First-principles data

crystal, case, method, remark, mean nearest-neighbor distance of In [Å], displacement of In from the lattice site [Å], magnetic moment per dopant [μB], mean nearest-neighbor distance of the replaced atom in the undoped host [Å]
3C-SiC (F-43m) at a substitutional In doping level of 7.6×10²⁰/cm³ (1.56% of C sites), "periodic dopant array, charge state q = 0, cell fixed to the undoped r2SCAN lattice, local symmetry -43m", DFT (r2SCAN), not checked against measurements, 2.282, 0.00, 1.06, 1.887